Computed values

Calculations on the (11-20) facet of NaBeAs (space group P6<sub>3</sub>/mmc, hexagonal) (film thickness 7.6 Å) with PET-OMat-S (machine-learned potential) yield a surface energy of 0.79 J m⁻². With MEAM (force field), we obtain for the (311) facet of Rh (film thickness 3.4 Å) a surface energy of 2.66 J m⁻². With TPSS, we obtain for the (11-20) surface of rhombohedral GeSe (space group R3m) (15.7 Å film) (remark: doubtful: it includes the strain energy of another functional's geometry) a surface energy of 0.23 J m⁻². With PET-MAD-S 1.6 (machine-learned potential), we obtain for the (100) facet of ZrBrCl (space group P4/nmm, tetragonal) (film thickness 7.0 Å) a surface energy of 0.02 J m⁻². Calculations on the (110) facet of zinc blende AlP (space group F-43m, cubic) (film thickness 3.9 Å) with PET-MAD-S 1.6 (machine-learned potential) yield a surface energy of 0.79 J m⁻². Calculations on the (110) surface of Fe3Co2Al (space group P4/mmm) (7.9 Å film) with MACE-MPA-0 (machine-learned potential) yield a surface energy of 2.09 J m⁻². With PET-OMat-S (machine-learned potential), we obtain for the (110) facet of B32 LiAl (film thickness 6.7 Å) a surface energy of 0.73 J m⁻². With r²SCAN, we obtain for the (110) facet of NaCl-type GdS (film thickness 5.9 Å) (remark: not the ground state; doubtful: it includes the strain energy of another functional's geometry) a surface energy of 1.11 J m⁻². Calculations on the (010) facet of marcasite-type OsP<sub>2</sub> (film thickness 14.7 Å) with LAK (remark: doubtful: it includes the strain energy of another functional's geometry) yield a surface energy of 1.67 J m⁻². Calculations on the (010) facet of HfVSi<sub>4</sub> (space group Amm2, orthorhombic) (film thickness 5.4 Å) with r²SCAN yield a surface energy of 1.94 J m⁻². With GGA-PBEsol, we obtain for the (100) facet of Mg<sub>2</sub>Ge<sub>3</sub>O<sub>8</sub> (space group C2/m, monoclinic) (film thickness 9.7 Å) a surface energy of 0.85 J m⁻². With vdW-DF-cx, we obtain for the (110) surface of GeSiO4 (space group C2221) (15.2 Å film) (remark: doubtful: it includes the strain energy of another functional's geometry) a surface energy of 1.01 J m⁻².